Computed values

When MgSc$_{2}$SnO$_{6}$ (P-6m2) is calculated with HSE06, the enthalpy of formation is -2.78 eV/atom. We ran MACE-MPA-0 (machine-learned potential) on NaCd$_{2}$InS$_{4}$ (Cm) and found that its incompressibility is 41 GPa. We ran r2SCAN on CaAuIn (Pnma) (under 2 GPa) and found that its DOS within ~0.4 eV of E$_{F}$ is 0.410 states/eV per atom. We ran r2SCAN on MnPd$_{2}$ (Cmcm) (remark: not the ground state) and found that its V/N is 15.1 Å³ per atom. When Cu$_{2}$FeGeSe$_{4}$ (Pmn2$_{1}$) is calculated with r2SCAN (remark: not the ground state), the enthalpy of formation is -0.32 eV/atom. When ZnSc$_{4}$As$_{4}$S (R3m) (under uniaxial strain of -0.5% in the [11-20] direction) is calculated with HSE06, the theoretical E$_{g}$ is 1.99 eV. When CdGeTeO$_{6}$ (P312) is calculated with r2SCAN, the enthalpy of formation is -1.49 eV/atom. When Nb$_{2}$WMoO$_{8}$ (Cmmm) is calculated with PBEsol (remark: doubtful), the enthalpy of formation is -2.26 eV/atom.